- Ga3AuO6 (P-1), on the lattice of Sc3AuO6: hybrid DFT (HSE06) calculated band gap E_g 2.91 eV
- rhombohedral Bi1 Hf2 N1 (R3m): PET-OMAD-S (machine-learned potential) elastic constant C44 48.66 GPa, Poisson's ratio from the Hill-averaged bulk and shear moduli 0.347, aggregate compressional wave velocity V_P 3.715 km s⁻¹, S-wave velocity of the polycrystalline material 1.798 km s⁻¹, Debye temperature Θ_D from the average sound velocity 232.6 K
- Zr4P (Pm-3m): OFR2 calculated band gap E_g 0.00 eV
- MnGa4 (Im-3m), -1% biaxial strain in the (110) plane: DFT (r2SCAN) (remark: not the ground state) volume per atom 16.8 Å³/atom
- MgYCu2 (P63/mmc): LDA (VWN) DOS within ~0.2 eV of E_F 0.744 states/eV per atom
- hexagonal Hf1 S2 (P-6m2): evGW@r2SCAN calculated E_g (direct) 2.196 eV, median of the energy distribution of optical transitions 6.868 eV
- monoclinic ordered Rb0.4Na0.6Br (C2/m), +1% uniaxial strain along [001]: DFT (PBEsol) volume per atom 32.0 Å³/atom
- wurtzite MnTe, +2% biaxial strain in the (10-10) plane: LAK (remark: not the ground state) magnetization M 2.50 μ_B/atom
- PbHg2S2Se (Cmc21): DFT (r2SCAN) calculated E_g (direct) 1.656 eV
- monoclinic O6 Pt2 Sn1 (C2/m), +3% shear strain between [001] and [010]: rev-vdW-DF2 (remark: doubtful) hole effective mass m_h* harmonically averaged over directions 2.091 m₀
- orthorhombic Ba1 Cu3 O4 (Cmmm), +2.25% uniaxial strain along [001]: MACE-MPA-0 (machine-learned potential) energy difference ΔE with respect to the unstrained lattice 1.546 meV/atom, tension-positive uniaxial stress 1.383 GPa
- orthorhombic C3 O1 Ti4 (Cmmm): DFT (PBEsol) enthalpy of formation -1.43 eV per atom